| Compound | Space group | Functional | Result | experiment |
|---|---|---|---|---|
| W3Cr5 | Amm2 | DFT-r2SCAN | shortest Cr–Cr bond length 2.59 angstrom; minimum W–Cr interatomic distance 2.59 angstrom | - |
| YMgRu | P-62m | DFT-r2SCAN | bandwidth of hyperbolic dispersion 0.00 eV; average interband dielectric loss factor ε″ over the 800–2500 nm band 49 | - |
| NaLu(SO4)2 | P21/m | DFT-HSE06 | calculated lowest direct bandgap 7.94 eV; calculated energy gap including spin-orbit interaction 7.83 eV | - |
| Ba2PdPt | P21/m | DFT-r2SCAN | density of states at the Fermi level 0.13 per eV per atom | - |
| Na4Y3ScS8 | R-3m | r2SCAN shifted to the HSE06 gap | direct absorption onset at α = 1 μm⁻¹ 3.62 eV; calculated E_onset − E_g 0.56 eV; direct absorption onset at α = 10 μm⁻¹ 3.99 eV; direct optical absorption coefficient α at λ = 589 nm 0.00 per μm; ideal solar cell efficiency η (thickness L = 0.5 μm, direct absorption) 1.2 % | - |
| Ba3CrHf2O9 | C2/m | r2SCAN+U | formation energy -3.34 eV atom⁻¹ | - |
| RhCuAgZn | F-43m | DFT-r2SCAN | unscreened intraband plasma energy 5.57 eV; quasi-static Q_LSPR (−ε_1/ε_2) at 633 nm 0.30; solar absorptance of an opaque sample 39 %; luminous transmittance of a 10 nm thick film 31 %; average interband dielectric loss factor ε″ over the 800–2500 nm band 26 | - |
| NaNb2O4(AsO4) | P21/c | DFT-r2SCAN | mean net atomic charge of Na from Bader analysis 0.91 e; mean net atomic charge of Nb from Bader analysis 2.87 e; mean net atomic charge of As from Bader analysis 2.89 e; mean net atomic charge of O from Bader analysis -1.19 e | - |
| MnPd3 | Fm-3m | DFT-r2SCAN | largest magnetic moment from the spin density integrated over an atomic sphere 4.23 μB | MnPd3 (long-period Cu3Au-type superlattice, I4/mmm): ordered moment 4.1 μB (powder, for Mn, neutron diffraction) |
| Ta6RhIr5 | Immm | DFT-r2SCAN | resistivity × MFP, worst axis 9.57 ×10⁻¹⁶ Ω m² | - |
| Mn2Au5 | C2/m | DFT-r2SCAN | density of states at the Fermi level 0.25 per eV per atom | - |
| Sc4Co2Ir | R-3m | DFT-r2SCAN | largest magnetic moment from the spin density integrated over an atomic sphere 1.03 μB | - |